| Formula | Space group | Case | Theory | Volume [Å³ per atom] |
|---|---|---|---|---|
| HgCu2GeSTe2Se | Cm | - | r²SCAN | 25 |
| Zn2CaCs2Se3S | Cm | - | r²SCAN | 29 |
| GaAuBi2 | R3m | at 1.5 GPa | PET-MAD-S 1.6 (machine-learned potential) | 31 |
| SnIn2STe2 | P3m1 | - | SG4 | 27 |